Computed values

r2SCAN+rVV10 run on CsEuAg2Te4 in P4mm finished: magnetisation = 0.31 T, spin polarisation at Fermi level = 74 %
r²SCAN run on KMgBe2F8 in P-1 finished: magnetisation = 0.079 T
r2SCAN+U run on monoclinic NpRb₃O₄ in No. 13 finished: magnetisation = 0.15 T
r2SCAN+U run on orthorhombic CeNaP₂O₇ in No. 62 finished: magnetisation = 0.081 T
r2SCAN+U+rVV10 run on Li2TlCrBr6 in R3 finished: magnetisation = 0.13 T
r²SCAN run on tetragonal Fe₅GeB₂ in No. 140 finished: magnetisation = 1.65 T, spin polarisation at Fermi level = -44 %
r²SCAN run on tetragonal PtCo₂W in No. 119 finished: magnetisation = 0.58 T, spin polarisation at Fermi level = 32 %
r²SCAN run on orthorhombic PuSrO₃ in No. 62 finished: magnetisation = 0.59 T
r²SCAN run on monoclinic Rh₂Co₅ in No. 15 finished: magnetisation = 1.58 T, spin polarisation at Fermi level = -69 %
r2SCAN+U run on monoclinic V₂PuRbO₈ in No. 12 finished: magnetisation = 0.16 T
r²SCAN run on trigonal Eu₂O₂CN₂ in No. 164 finished: magnetisation = 1.35 T, spin polarisation at Fermi level = 100 %
r2SCAN+rVV10 run on tetragonal FeMnS₂ in No. 115 finished: magnetisation = 0.15 T
r²SCAN run on TaCo3Ga2 in P-3m1 finished: magnetisation = 0.32 T, spin polarisation at Fermi level = 47 %
r2SCAN+U run on tetragonal UGdLiF₈ in No. 82 finished: magnetisation = 0.37 T
r2SCAN+rVV10 run on K4Ce3AgS8 in R-3m finished: magnetisation = 0.028 T, spin polarisation at Fermi level = 100 %
r2SCAN+U run on tetragonal FeBaF₆ in No. 139 finished: magnetisation = 0.27 T
r²SCAN run on tetragonal CuNi₉Zr₂ in No. 123 finished: magnetisation = 0.14 T, spin polarisation at Fermi level = -50 %
r²SCAN run on Sr2NiZn2P3 in P63/mmc finished: magnetisation = 0.016 T, spin polarisation at Fermi level = -54 %
r²SCAN run on trigonal EuCa₃N₂I₂ in No. 156 finished: magnetisation = 0.44 T
r²SCAN run on Gd3Ru in Pnma finished: magnetisation = 2.41 T, spin polarisation at Fermi level = -2 %
r²SCAN run on cubic Fe₃Mg₄Eu₄H₂₂ in No. 215 finished: magnetisation = 1.05 T, spin polarisation at Fermi level = 94 %
r2SCAN+U+rVV10 run on K2MgVBr6 in P21/c finished: magnetisation = 0.13 T
r²SCAN run on monoclinic Ca₄NaF₁₀ in No. 12 finished: magnetisation = 0.059 T
r2SCAN+U run on triclinic Pu₃CaRb₂O₁₂ in No. 2 finished: magnetisation = 0.076 T